Relaxed structures from a DFT study of these cases:
- an N vacancy with added H near the interface of h-BN on monolayer MoS2
- an N vacancy near the interface of h-BN on monolayer MoS2

They can include metastable forms and reference structures, such as a clean host or a free molecule. Learned potentials proposed many of the starting structures, and made any amorphous part.

A periodic cell (B126HMo26N125S52, charge +2), relaxed in r2SCAN+rVV10:
330
Lattice="11.4384 0 0 0 19.8119 0 0 0 16.3476" pbc="T T T"
S 10.788 0.507 1.536
S 7.707 1.268 1.527
S 4.628 2.031 1.524
S 1.549 2.795 1.525
S 9.909 3.555 1.522
S 6.829 4.316 1.519
S 3.748 5.081 1.518
S 0.67 5.844 1.518
S 9.031 6.605 1.517
S 5.95 7.369 1.516
S 2.868 8.133 1.516
S 11.23 8.895 1.517
S 8.153 9.657 1.518
S 5.07 10.42 1.519
S 1.989 11.181 1.521
S 10.35 11.944 1.524
S 7.27 12.706 1.525
S 4.188 13.465 1.527
S 1.108 14.229 1.535
S 9.467 14.992 1.537
S 6.386 15.749 1.532
S 3.304 16.509 1.538
S 0.227 17.273 1.549
S 8.587 18.033 1.538
S 5.506 18.795 1.532
S 2.426 19.557 1.537
Mo 9.024 0.003 3.09
Mo 5.947 0.765 3.083
Mo 2.87 1.529 3.085
Mo 11.228 2.291 3.084
Mo 8.147 3.05 3.078
Mo 5.069 3.813 3.076
Mo 1.99 4.577 3.076
Mo 10.349 5.337 3.074
Mo 7.27 6.098 3.073
Mo 4.189 6.862 3.072
Mo 1.11 7.624 3.073
Mo 9.471 8.385 3.073
Mo 6.391 9.147 3.073
Mo 3.309 9.909 3.075
Mo 0.231 10.67 3.077
Mo 8.591 11.432 3.078
Mo 5.51 12.193 3.079
Mo 2.429 12.953 3.084
Mo 10.787 13.715 3.088
Mo 7.707 14.478 3.087
Mo 4.628 15.238 3.088
Mo 1.548 16.001 3.101
Mo 9.905 16.765 3.102
Mo 6.825 17.527 3.09
Mo 3.748 18.289 3.092
Mo 0.668 19.053 3.1
S 10.783 0.521 4.646
S 7.704 1.279 4.638
S 4.63 2.041 4.635
S 1.55 2.805 4.635
S 9.907 3.564 4.633
S 6.828 4.322 4.631
S 3.748 5.086 4.63
S 0.669 5.848 4.629
S 9.03 6.607 4.628
S 5.949 7.368 4.628
S 2.868 8.131 4.629
S 11.23 8.89 4.63
S 8.152 9.652 4.63
S 5.07 10.413 4.631
S 1.989 11.172 4.634
S 10.349 11.932 4.636
S 7.269 12.696 4.636
S 4.191 13.456 4.638
S 1.109 14.213 4.646
S 9.463 14.978 4.646
S 6.386 15.745 4.642
S 3.315 16.508 4.648
S 8.579 18.04 4.648
S 5.509 18.802 4.642
S 2.434 19.568 4.647
S 0.228 17.274 4.667
N 6.05 0.852 7.93
B 6.323 2.277 7.942
N 7.685 2.742 7.949
B 1.426 3.239 7.95
N 0.332 4.163 7.941
B 1.424 9.81 7.949
N 0.331 10.755 7.93
B 0.604 12.156 7.939
N 1.964 12.639 7.943
N 6.046 14.059 7.941
B 6.313 15.464 7.944
B 7.131 19.723 7.946
B 4.695 0.389 7.954
N 8.499 0.379 7.966
B 2.259 0.907 7.997
N 3.607 1.332 7.96
B 11.222 1.384 7.994
N 1.149 1.806 7.98
B 8.767 1.81 7.956
N 10.13 2.279 7.961
B 3.88 2.761 7.952
N 5.239 3.217 7.956
N 2.787 3.69 7.952
B 10.407 3.707 7.952
B 7.957 4.167 7.979
B 5.511 4.638 7.998
N 9.318 4.635 7.972
B 3.061 5.111 7.974
N 6.871 5.103 8.018
B 0.607 5.584 7.95
N 4.421 5.574 8.014
N 1.969 6.046 7.965
B 9.591 6.053 7.99
B 7.142 6.52 8.049
N 10.954 6.519 7.965
B 4.693 6.99 8.042
N 8.502 6.99 8.036
B 2.242 7.461 7.98
N 3.603 7.929 8.022
B 11.226 7.932 7.965
N 1.151 8.401 7.956
B 8.773 8.402 8.024
N 10.135 8.873 7.98
B 3.875 9.34 8.012
N 7.683 9.344 8.044
N 5.234 9.814 8.039
N 2.784 10.284 7.967
B 10.406 10.281 7.957
B 7.952 10.752 8
B 5.505 11.222 7.997
N 9.315 11.227 7.964
B 3.059 11.688 7.955
N 6.864 11.699 7.987
N 4.415 12.171 7.965
B 9.581 12.628 7.953
B 7.13 13.104 7.954
N 10.949 13.108 7.952
B 4.69 13.575 7.95
N 8.497 13.582 7.953
B 2.252 14.028 7.973
N 3.593 14.532 7.966
B 11.214 14.489 8
N 1.131 14.992 8.02
B 8.745 14.979 7.971
N 10.141 15.459 8.019
B 3.882 15.928 7.984
N 7.683 15.944 7.96
N 5.225 16.418 7.959
N 2.76 16.903 8.041
B 7.937 17.35 7.975
B 5.508 17.828 7.959
N 9.338 17.836 8.028
B 3.084 18.308 8.034
N 6.87 18.301 7.953
N 4.416 18.775 7.979
B 9.56 19.263 8.021
N 6.053 7.459 8.074
B 6.323 8.871 8.059
B 1.514 16.306 8.063
B 10.281 16.823 8.054
H 0.297 17.228 8.101
B 0.655 19.059 8.095
N 1.988 19.251 8.061
N 10.929 19.73 8.054
N 4.694 0.385 11.243
B 8.504 0.389 11.246
N 2.243 0.856 11.227
N 11.229 1.327 11.227
B 1.153 1.804 11.245
N 8.778 1.799 11.245
N 1.424 3.214 11.247
N 0.607 12.176 11.247
N 9.595 12.648 11.247
B 10.956 13.114 11.247
N 4.693 13.592 11.248
N 2.242 14.063 11.231
B 3.606 14.532 11.245
N 11.23 14.535 11.217
B 1.154 15.001 11.225
N 8.779 15.007 11.23
N 6.328 15.479 11.242
B 10.139 15.474 11.225
B 7.689 15.949 11.244
N 3.877 15.951 11.228
N 1.426 16.422 11.181
B 5.24 16.422 11.247
B 2.791 16.894 11.224
N 10.413 16.894 11.181
B 0.336 17.365 11.2
N 7.962 17.366 11.228
N 5.511 17.838 11.239
B 9.321 17.839 11.223
N 3.06 18.31 11.213
B 6.873 18.312 11.248
N 0.609 18.781 11.172
B 4.425 18.784 11.245
B 1.974 19.256 11.222
N 9.596 19.253 11.213
N 7.145 19.725 11.242
B 10.955 19.729 11.222
B 6.056 0.86 11.255
B 3.606 1.331 11.251
N 6.327 2.271 11.254
B 10.139 2.275 11.251
N 3.876 2.742 11.251
B 7.688 2.746 11.259
B 5.238 3.218 11.26
B 2.787 3.689 11.257
N 10.412 3.686 11.251
B 0.335 4.16 11.257
N 7.961 4.157 11.257
N 5.509 4.629 11.258
B 9.322 4.631 11.26
N 3.058 5.1 11.256
B 6.871 5.103 11.263
N 0.607 5.572 11.256
B 4.42 5.574 11.262
B 1.968 6.045 11.26
N 9.594 6.044 11.258
N 7.143 6.516 11.26
B 10.955 6.516 11.261
N 4.691 6.987 11.259
B 8.504 6.988 11.262
N 2.24 7.459 11.258
B 6.053 7.459 11.263
B 3.602 7.93 11.263
N 11.228 7.93 11.258
B 1.151 8.401 11.261
N 8.777 8.402 11.259
N 6.326 8.874 11.26
B 10.138 8.872 11.262
N 3.875 9.346 11.259
B 7.687 9.344 11.263
N 1.424 9.817 11.258
B 5.237 9.816 11.263
B 2.786 10.287 11.261
N 10.411 10.289 11.256
B 0.334 10.757 11.259
N 7.96 10.761 11.257
N 5.509 11.233 11.258
B 9.322 11.229 11.259
N 3.058 11.705 11.254
B 6.871 11.702 11.261
B 4.421 12.174 11.259
B 1.97 12.644 11.252
N 7.144 13.12 11.251
B 8.505 13.588 11.251
B 6.055 14.061 11.255
N 6.056 7.461 14.442
B 1.425 16.423 14.449
N 0.336 17.366 14.414
B 0.608 18.782 14.437
N 1.969 19.253 14.449
B 4.693 0.385 14.548
N 8.507 0.384 14.533
B 2.242 0.857 14.5
N 3.603 1.328 14.537
B 11.229 1.328 14.502
N 1.152 1.799 14.509
B 8.779 1.8 14.547
N 10.141 2.271 14.534
B 1.426 3.216 14.544
N 2.787 3.687 14.547
B 10.413 3.688 14.547
B 7.962 4.161 14.533
B 5.511 4.632 14.517
N 9.323 4.631 14.535
B 3.061 5.103 14.533
N 6.873 5.103 14.497
N 4.423 5.574 14.498
N 1.971 6.045 14.542
B 9.595 6.047 14.521
B 7.145 6.519 14.469
N 10.957 6.518 14.544
B 4.695 6.989 14.474
N 8.506 6.99 14.479
B 2.244 7.461 14.533
N 3.605 7.932 14.493
B 11.23 7.933 14.548
B 8.778 8.404 14.492
B 6.328 8.875 14.458
N 10.14 8.876 14.533
B 3.878 9.346 14.504
N 7.689 9.347 14.471
N 5.239 9.818 14.477
N 2.788 10.29 14.547
B 7.961 10.761 14.513
B 5.511 11.232 14.515
N 9.323 11.234 14.545
N 6.872 11.705 14.522
N 4.421 12.177 14.541
B 7.144 13.119 14.546
N 10.958 13.122 14.546
B 4.693 13.592 14.546
N 8.507 13.593 14.544
B 2.242 14.064 14.524
N 3.604 14.537 14.524
B 11.23 14.536 14.503
N 1.153 15.009 14.477
B 8.779 15.007 14.523
B 6.327 15.479 14.546
N 10.141 15.48 14.479
B 3.876 15.951 14.509
N 7.69 15.951 14.529
N 5.237 16.423 14.531
N 2.786 16.895 14.457
B 10.413 16.894 14.454
B 7.962 17.366 14.519
B 5.51 17.838 14.537
N 9.324 17.837 14.471
B 3.058 18.31 14.476
N 6.872 18.309 14.543
N 4.42 18.781 14.518
B 9.596 19.253 14.488
N 10.957 19.724 14.454
N 6.055 0.856 14.573
B 6.328 2.273 14.568
B 3.877 2.744 14.551
N 7.69 2.744 14.56
N 5.239 3.216 14.554
N 0.336 4.158 14.555
B 0.609 5.575 14.554
N 1.154 8.404 14.557
B 1.426 9.818 14.565
B 10.412 10.29 14.556
N 0.336 10.763 14.58
B 3.06 11.705 14.553
B 0.609 12.177 14.566
B 9.595 12.648 14.55
N 1.97 12.65 14.558
N 6.055 14.064 14.552
B 7.145 19.725 14.556

A periodic cell (B126HMo26N125S52, charge +2), relaxed in r2SCAN+rVV10:
330
Lattice="11.4384 0 0 0 19.8119 0 0 0 16.3476" pbc="T T T"
S 10.838 0.588 1.548
S 7.757 1.35 1.539
S 4.676 2.113 1.536
S 1.598 2.876 1.536
S 9.959 3.636 1.534
S 6.878 4.397 1.53
S 3.797 5.163 1.529
S 0.719 5.926 1.529
S 9.081 6.687 1.527
S 5.999 7.45 1.527
S 2.917 8.214 1.527
S 11.28 8.976 1.527
S 8.202 9.739 1.528
S 5.119 10.501 1.528
S 2.039 11.262 1.531
S 10.399 12.025 1.533
S 7.319 12.787 1.534
S 4.237 13.546 1.537
S 1.157 14.31 1.545
S 9.516 15.074 1.546
S 6.435 15.832 1.542
S 3.353 16.592 1.549
S 8.636 18.115 1.549
S 5.555 18.877 1.543
S 2.475 19.639 1.548
S 0.276 17.355 1.56
Mo 9.074 0.085 3.101
Mo 5.996 0.846 3.095
Mo 2.918 1.61 3.096
Mo 11.277 2.372 3.095
Mo 8.197 3.132 3.09
Mo 5.118 3.894 3.087
Mo 2.038 4.658 3.087
Mo 10.399 5.419 3.085
Mo 7.319 6.18 3.084
Mo 4.238 6.944 3.083
Mo 1.159 7.706 3.083
Mo 9.521 8.467 3.083
Mo 6.44 9.229 3.083
Mo 3.359 9.99 3.084
Mo 0.28 10.751 3.086
Mo 8.639 11.513 3.087
Mo 5.559 12.274 3.089
Mo 2.478 13.034 3.094
Mo 10.836 13.796 3.098
Mo 7.755 14.56 3.097
Mo 4.677 15.32 3.098
Mo 1.597 16.082 3.112
Mo 9.953 16.847 3.112
Mo 6.874 17.609 3.101
Mo 3.797 18.371 3.103
Mo 0.717 19.135 3.112
S 7.753 1.36 4.649
S 4.679 2.122 4.647
S 1.599 2.887 4.646
S 9.956 3.646 4.644
S 6.878 4.404 4.642
S 3.797 5.168 4.641
S 0.719 5.93 4.64
S 9.08 6.689 4.639
S 5.999 7.451 4.639
S 2.918 8.213 4.639
S 11.279 8.973 4.64
S 8.201 9.734 4.64
S 5.119 10.495 4.641
S 2.039 11.253 4.643
S 10.397 12.013 4.645
S 7.317 12.777 4.645
S 4.24 13.537 4.647
S 10.833 0.602 4.657
S 1.158 14.294 4.655
S 9.511 15.059 4.656
S 6.435 15.827 4.652
S 3.364 16.589 4.658
S 0.277 17.355 4.678
S 8.628 18.121 4.659
S 5.558 18.883 4.653
S 2.484 19.649 4.658
N 6.037 0.828 7.942
N 0.318 10.732 7.937
N 6.033 14.035 7.949
B 4.682 0.365 7.96
N 8.486 0.355 7.975
B 2.246 0.883 7.995
N 3.594 1.308 7.965
B 11.209 1.36 7.993
N 1.137 1.782 7.979
B 8.754 1.786 7.968
B 6.31 2.253 7.962
N 10.117 2.255 7.968
B 3.867 2.737 7.967
N 7.672 2.719 7.97
B 1.413 3.215 7.958
N 5.226 3.193 7.98
N 2.774 3.666 7.968
B 10.394 3.683 7.964
N 0.319 4.139 7.953
B 7.944 4.143 8.001
B 5.498 4.614 8.024
N 9.305 4.611 7.99
B 3.048 5.087 7.994
N 6.858 5.079 8.044
N 4.408 5.55 8.038
B 0.594 5.559 7.964
N 1.956 6.022 7.982
B 9.578 6.029 8.003
N 10.94 6.494 7.976
N 8.489 6.966 8.046
B 2.229 7.436 7.992
N 3.589 7.905 8.033
B 11.213 7.908 7.971
N 1.137 8.377 7.963
B 8.76 8.378 8.026
N 10.122 8.849 7.981
B 3.862 9.316 8.017
N 7.67 9.32 8.042
B 1.411 9.786 7.955
N 5.22 9.79 8.038
N 2.771 10.26 7.971
B 10.393 10.257 7.959
B 7.939 10.727 7.997
B 5.492 11.198 7.995
N 9.302 11.203 7.965
B 3.046 11.665 7.963
N 6.851 11.675 7.984
B 0.591 12.132 7.953
N 4.402 12.148 7.968
N 1.95 12.616 7.959
B 9.568 12.604 7.964
B 7.118 13.08 7.959
N 10.936 13.084 7.971
B 4.677 13.551 7.958
N 8.484 13.558 7.965
B 2.239 14.004 7.991
N 3.579 14.508 7.98
B 11.201 14.465 8.025
N 1.119 14.968 8.044
B 8.732 14.955 7.99
B 6.301 15.44 7.956
N 10.128 15.435 8.043
B 3.869 15.904 7.996
N 7.67 15.92 7.976
N 5.212 16.394 7.97
B 7.924 17.326 7.99
B 5.495 17.803 7.967
N 9.325 17.811 8.041
B 3.071 18.284 8.035
N 6.857 18.277 7.963
N 4.403 18.751 7.981
B 9.547 19.238 8.027
B 7.118 19.699 7.957
B 7.129 6.496 8.065
B 4.68 6.965 8.059
N 6.039 7.435 8.086
B 6.31 8.847 8.062
B 1.501 16.282 8.081
B 10.267 16.799 8.075
N 2.747 16.878 8.051
H 0.284 17.204 8.115
B 0.642 19.035 8.088
N 1.975 19.226 8.055
N 10.916 19.706 8.052
N 2.227 0.829 11.238
N 11.214 1.3 11.238
N 2.227 14.037 11.24
N 11.214 14.508 11.226
B 1.138 14.975 11.235
N 8.763 14.98 11.24
B 10.123 15.447 11.235
N 3.861 15.924 11.238
N 1.41 16.395 11.191
B 2.776 16.867 11.234
N 10.398 16.867 11.191
B 0.321 17.338 11.21
N 7.947 17.34 11.239
N 5.496 17.811 11.25
B 9.305 17.812 11.234
N 3.045 18.283 11.223
N 0.593 18.754 11.182
B 1.959 19.229 11.232
N 9.58 19.226 11.224
B 10.94 19.702 11.232
N 4.678 0.358 11.254
B 8.489 0.362 11.257
B 6.04 0.833 11.267
B 3.59 1.305 11.262
B 1.138 1.777 11.255
N 8.763 1.772 11.256
N 6.311 2.244 11.265
B 10.123 2.248 11.262
N 3.86 2.715 11.263
B 7.672 2.719 11.27
N 1.409 3.187 11.259
B 5.222 3.191 11.272
B 2.771 3.662 11.269
N 10.396 3.659 11.262
B 0.319 4.133 11.268
N 7.945 4.13 11.268
N 5.494 4.602 11.27
B 9.306 4.605 11.272
N 3.042 5.073 11.268
B 6.855 5.076 11.274
N 0.591 5.545 11.267
B 4.404 5.547 11.273
B 1.953 6.018 11.271
N 9.579 6.017 11.269
N 7.128 6.489 11.27
B 10.94 6.489 11.272
N 4.676 6.96 11.27
B 8.489 6.961 11.273
N 2.225 7.432 11.269
B 6.038 7.432 11.274
B 3.587 7.903 11.273
N 11.212 7.904 11.268
B 1.135 8.374 11.271
N 8.761 8.376 11.269
N 6.31 8.848 11.27
B 10.123 8.845 11.271
N 3.859 9.319 11.269
B 7.672 9.318 11.273
N 1.408 9.79 11.267
B 5.221 9.789 11.272
B 2.77 10.26 11.271
N 10.396 10.262 11.265
B 0.319 10.73 11.268
N 7.945 10.735 11.267
N 5.494 11.207 11.267
B 9.306 11.202 11.268
N 3.043 11.678 11.262
B 6.855 11.675 11.27
N 0.592 12.149 11.256
B 4.405 12.147 11.268
B 1.954 12.617 11.261
N 9.579 12.621 11.256
N 7.128 13.094 11.26
B 10.941 13.087 11.256
N 4.678 13.565 11.257
B 8.489 13.561 11.261
B 6.04 14.034 11.264
B 3.59 14.505 11.255
N 6.312 15.453 11.253
B 7.673 15.922 11.255
B 5.225 16.395 11.258
B 6.857 18.285 11.259
B 4.409 18.757 11.255
N 7.129 19.698 11.254
N 0.319 17.337 14.422
N 8.491 0.355 14.548
B 2.225 0.828 14.523
B 11.213 1.299 14.523
N 1.136 1.77 14.532
N 10.124 2.242 14.55
B 7.945 4.132 14.535
B 5.495 4.603 14.515
N 9.307 4.603 14.541
B 3.045 5.074 14.536
N 6.857 5.074 14.495
N 4.406 5.545 14.496
N 1.955 6.017 14.548
B 9.579 6.018 14.531
B 7.128 6.489 14.474
B 4.678 6.96 14.479
N 8.49 6.961 14.49
B 2.228 7.432 14.541
N 6.039 7.432 14.451
N 3.589 7.903 14.502
B 8.762 8.375 14.51
B 6.311 8.846 14.476
B 3.861 9.317 14.518
N 7.672 9.318 14.493
N 5.222 9.789 14.496
B 7.945 10.732 14.534
B 5.494 11.203 14.534
N 6.856 11.676 14.542
N 10.942 13.094 14.544
N 8.49 13.564 14.549
B 2.226 14.036 14.523
N 3.587 14.508 14.528
B 11.214 14.507 14.499
N 1.137 14.98 14.473
B 8.763 14.978 14.524
N 10.125 15.451 14.476
B 3.859 15.922 14.517
N 7.674 15.922 14.534
B 1.409 16.394 14.453
N 5.221 16.394 14.542
N 2.77 16.866 14.468
B 10.396 16.865 14.458
B 7.946 17.337 14.528
N 9.307 17.808 14.48
B 3.042 18.281 14.494
B 0.591 18.753 14.455
N 4.403 18.752 14.538
N 1.953 19.224 14.471
B 9.579 19.224 14.503
N 10.941 19.695 14.475
B 4.676 0.356 14.565
N 6.039 0.827 14.586
N 3.587 1.299 14.555
B 8.762 1.772 14.559
B 6.311 2.244 14.573
B 3.861 2.716 14.56
N 7.673 2.715 14.564
B 1.409 3.187 14.559
N 5.223 3.187 14.554
N 2.771 3.658 14.555
B 10.396 3.659 14.559
N 0.32 4.13 14.567
B 0.593 5.546 14.563
N 10.941 6.489 14.555
B 11.213 7.904 14.563
N 1.138 8.375 14.57
N 10.123 8.847 14.553
B 1.41 9.79 14.577
N 2.772 10.261 14.559
B 10.396 10.261 14.572
N 0.32 10.734 14.59
N 9.306 11.206 14.562
B 3.044 11.676 14.562
B 0.592 12.149 14.569
N 4.405 12.148 14.554
N 1.954 12.622 14.558
B 9.579 12.62 14.556
B 7.128 13.091 14.559
B 4.677 13.563 14.556
N 6.039 14.036 14.562
B 6.311 15.45 14.554
B 5.493 17.809 14.552
N 6.856 18.28 14.557
B 7.128 19.696 14.569

A periodic cell (B126HMo26N125S52), relaxed in r2SCAN+rVV10:
330
Lattice="11.4384 0 0 0 19.8119 0 0 0 16.3476" pbc="T T T"
S 2.051 0.497 1.515
S 10.409 1.258 1.508
S 7.326 2.023 1.506
S 4.248 2.787 1.505
S 1.171 3.549 1.501
S 9.528 4.313 1.5
S 6.446 5.078 1.501
S 3.37 5.84 1.499
S 0.292 6.604 1.499
S 8.648 7.367 1.502
S 5.568 8.128 1.503
S 2.489 8.89 1.505
S 10.848 9.654 1.508
S 7.769 10.414 1.51
S 4.688 11.174 1.513
S 1.607 11.939 1.519
S 9.968 12.702 1.521
S 6.889 13.459 1.52
S 3.807 14.222 1.528
S 0.728 14.985 1.532
S 9.09 15.743 1.525
S 6.009 16.505 1.524
S 2.929 17.267 1.531
S 11.29 18.024 1.524
S 8.209 18.786 1.516
S 5.127 19.55 1.518
Mo 8.648 0.758 3.064
Mo 5.568 1.521 3.065
Mo 2.489 2.283 3.061
Mo 10.848 3.044 3.057
Mo 7.767 3.807 3.058
Mo 4.687 4.57 3.057
Mo 1.61 5.331 3.054
Mo 9.969 6.093 3.055
Mo 6.888 6.855 3.057
Mo 3.808 7.616 3.057
Mo 0.73 8.378 3.059
Mo 9.089 9.14 3.062
Mo 6.008 9.901 3.064
Mo 2.928 10.662 3.067
Mo 11.287 11.426 3.072
Mo 8.208 12.187 3.072
Mo 5.129 12.948 3.076
Mo 2.048 13.711 3.084
Mo 10.408 14.475 3.084
Mo 7.329 15.236 3.077
Mo 4.25 15.998 3.085
Mo 1.17 16.76 3.087
Mo 9.528 17.523 3.077
Mo 6.45 18.285 3.075
Mo 3.37 19.046 3.079
Mo 0.289 19.808 3.07
S 2.049 0.512 4.623
S 10.406 1.271 4.618
S 7.327 2.031 4.618
S 4.246 2.795 4.616
S 1.169 3.555 4.612
S 9.529 4.315 4.612
S 6.446 5.078 4.613
S 3.367 5.839 4.611
S 0.292 6.599 4.612
S 8.649 7.361 4.614
S 5.567 8.121 4.615
S 2.489 8.88 4.617
S 10.849 9.643 4.62
S 7.768 10.405 4.621
S 4.689 11.163 4.624
S 1.608 11.925 4.63
S 9.966 12.69 4.631
S 6.891 13.454 4.63
S 3.812 14.215 4.639
S 0.729 14.981 4.646
S 9.085 15.746 4.633
S 6.014 16.509 4.634
S 2.932 17.271 4.644
S 11.287 18.036 4.629
S 8.208 18.798 4.627
S 5.132 19.56 4.628
B 10.572 16.905 7.755
N 9.37 17.7 7.804
B 0.48 18.469 7.759
B 9.587 19.114 7.841
N 10.955 19.539 7.83
B 4.696 0.179 7.915
N 8.507 0.228 7.908
B 2.212 0.59 7.875
N 6.058 0.669 7.933
N 3.585 1.095 7.902
B 11.244 1.137 7.903
N 1.167 1.585 7.894
B 3.882 2.523 7.925
B 1.451 3.009 7.926
N 2.811 3.485 7.918
B 3.098 4.906 7.924
N 4.461 5.383 7.939
N 2.016 5.857 7.923
B 4.749 6.802 7.93
B 2.301 7.277 7.91
N 3.667 7.75 7.899
N 1.216 8.226 7.918
B 6.401 8.698 7.937
B 3.954 9.167 7.91
N 7.764 9.177 7.944
B 1.5 9.644 7.922
N 5.319 9.645 7.918
N 2.867 10.111 7.92
B 10.491 10.123 7.932
N 0.415 10.597 7.935
B 8.051 10.597 7.925
B 5.608 11.063 7.941
N 9.413 11.079 7.915
N 6.973 11.55 7.931
B 9.699 12.503 7.913
B 7.263 12.973 7.938
N 11.057 12.982 7.948
N 8.631 13.471 7.907
B 8.926 14.905 7.881
N 10.315 15.432 7.859
N 7.788 15.794 7.891
B 8.017 17.208 7.869
B 5.547 17.653 7.947
N 6.907 18.136 7.904
N 4.43 18.577 7.938
N 1.899 18.948 7.854
B 7.153 19.552 7.914
B 8.794 1.635 7.967
B 6.342 2.083 7.97
N 10.162 2.09 7.973
N 7.705 2.567 8.009
N 5.248 3.014 7.964
B 10.444 3.502 8.001
N 0.371 3.965 7.971
B 7.992 3.979 8.032
B 5.54 4.434 7.977
N 9.358 4.448 8.042
N 6.904 4.917 8.021
B 0.653 5.384 7.962
B 9.643 5.863 8.021
B 7.194 6.333 8.001
N 11.008 6.334 7.988
N 8.558 6.809 8.014
N 6.113 7.28 7.956
B 11.291 7.752 7.954
B 8.844 8.226 7.971
N 10.207 8.703 7.955
B 3.152 11.523 7.964
B 0.696 12.016 7.962
N 4.517 11.997 7.983
N 2.065 12.465 7.991
B 4.799 13.409 8.025
N 6.16 13.894 7.983
B 11.345 14.407 8.004
B 6.426 15.307 7.953
N 5.321 16.235 7.982
B 3.065 18.081 7.996
B 2.349 13.869 8.081
N 3.709 14.339 8.101
B 3.972 15.75 8.077
N 1.267 14.808 8.193
N 2.878 16.677 8.188
B 1.594 16.156 8.543
H 0.899 16.758 9.282
B 8.641 0.131 11.244
B 6.189 0.603 11.239
N 11.364 1.073 11.248
B 1.287 1.545 11.246
N 8.913 1.546 11.229
N 6.461 2.018 11.229
B 10.275 2.017 11.229
N 4.009 2.489 11.23
B 7.823 2.49 11.226
N 1.559 2.961 11.222
B 5.371 2.962 11.229
B 2.92 3.433 11.224
N 10.546 3.433 11.219
B 0.47 3.905 11.219
N 8.095 3.905 11.226
N 5.644 4.377 11.228
B 9.457 4.377 11.223
N 3.193 4.849 11.221
B 7.006 4.849 11.228
N 0.742 5.321 11.217
B 4.555 5.321 11.225
B 2.104 5.793 11.219
N 9.73 5.793 11.224
N 7.278 6.265 11.229
B 11.091 6.265 11.221
N 4.827 6.736 11.225
B 8.64 6.737 11.227
N 2.377 7.208 11.221
B 6.189 7.208 11.227
B 3.738 7.68 11.223
N 11.364 7.68 11.224
B 1.287 8.152 11.224
N 8.913 8.152 11.227
N 6.462 8.624 11.226
B 10.275 8.624 11.227
N 4.011 9.096 11.224
B 7.824 9.096 11.227
N 1.56 9.568 11.231
B 5.373 9.568 11.226
B 2.922 10.04 11.233
N 10.548 10.04 11.234
B 0.471 10.512 11.244
N 8.098 10.511 11.228
N 5.646 10.983 11.231
B 9.459 10.984 11.237
B 7.008 11.455 11.232
N 7.281 12.87 11.239
N 7.279 19.472 11.24
N 4.827 0.131 11.255
N 2.376 0.601 11.27
B 3.737 1.074 11.251
N 3.195 11.455 11.252
N 0.744 11.927 11.275
B 4.557 11.926 11.252
B 2.106 12.398 11.293
N 9.733 12.399 11.256
B 11.094 12.871 11.296
N 4.83 13.341 11.275
B 8.643 13.342 11.256
B 6.192 13.813 11.258
B 3.741 14.283 11.335
N 8.916 14.757 11.278
N 6.464 15.228 11.261
B 10.278 15.228 11.345
B 7.826 15.699 11.266
B 5.374 16.17 11.296
N 8.099 17.114 11.265
N 5.646 17.585 11.277
B 9.461 17.584 11.304
B 7.008 18.057 11.256
B 4.555 18.527 11.295
B 2.105 18.998 11.341
N 9.731 19 11.277
B 11.094 19.469 11.298
N 2.379 13.812 11.358
N 11.367 14.285 11.365
B 1.291 14.755 11.431
N 4.013 15.698 11.358
B 2.924 16.64 11.431
N 10.55 16.643 11.379
B 0.475 17.111 11.442
N 3.194 18.056 11.363
N 0.743 18.527 11.376
N 1.566 16.166 11.535
B 10.561 3.42 14.447
B 8.111 3.89 14.434
N 9.472 4.362 14.412
N 7.021 4.833 14.448
B 9.743 5.777 14.433
N 8.654 6.72 14.448
N 6.204 0.589 14.544
B 11.378 1.062 14.538
N 1.301 1.533 14.541
B 8.928 1.533 14.498
B 6.477 2.004 14.505
N 10.289 2.005 14.482
B 4.025 2.476 14.536
N 7.839 2.476 14.463
B 1.573 2.948 14.512
N 5.388 2.947 14.508
N 2.935 3.419 14.527
N 0.484 3.891 14.465
B 5.66 4.362 14.491
B 3.208 4.834 14.523
B 0.756 5.306 14.477
N 4.57 5.305 14.52
N 2.117 5.777 14.518
B 7.293 6.248 14.464
N 11.105 6.249 14.458
B 4.843 6.72 14.528
B 2.39 7.192 14.537
N 6.204 7.191 14.508
B 11.377 7.663 14.5
N 1.301 8.136 14.534
B 8.927 8.135 14.492
B 6.476 8.607 14.522
N 10.288 8.607 14.51
B 4.025 9.08 14.542
N 7.838 9.079 14.52
B 1.574 9.551 14.538
N 5.387 9.552 14.534
N 2.936 10.024 14.534
B 10.561 10.022 14.539
N 0.485 10.494 14.541
B 8.11 10.494 14.537
B 5.659 10.967 14.517
B 3.209 11.439 14.507
N 7.02 11.439 14.527
B 0.758 11.91 14.536
N 4.57 11.911 14.49
N 2.12 12.382 14.505
B 7.293 12.854 14.53
B 4.842 13.326 14.485
B 2.392 13.797 14.507
N 6.203 13.798 14.501
N 3.753 14.269 14.481
N 1.303 14.739 14.546
B 6.475 15.212 14.529
B 4.025 15.683 14.512
N 5.386 16.155 14.521
N 2.936 16.626 14.546
B 4.842 0.117 14.561
N 8.655 0.119 14.556
B 2.39 0.589 14.569
N 3.753 1.061 14.562
N 3.753 7.664 14.553
N 9.472 10.966 14.552
B 9.745 12.381 14.562
N 11.107 12.853 14.558
N 8.655 13.325 14.562
B 11.38 14.268 14.57
B 8.927 14.74 14.582
N 10.29 15.211 14.601
N 7.837 15.684 14.574
B 1.575 16.154 14.565
B 10.562 16.626 14.615
N 0.486 17.098 14.609
B 8.11 17.099 14.594
B 5.659 17.57 14.554
N 9.472 17.571 14.622
B 3.208 18.041 14.568
N 7.02 18.042 14.578
B 0.757 18.514 14.599
N 4.569 18.513 14.562
N 2.119 18.985 14.587
B 9.744 18.987 14.593
B 7.293 19.458 14.562
N 11.106 19.458 14.589
